[LDA] K3PS2Se2 (space group Fmm2): formation energy = -0.98 eV per atom
[PBE] Ga6PNAs3Sb (space group Cm), -0.5% biaxial strain in the (010) plane: calculated band gap = 0.00 eV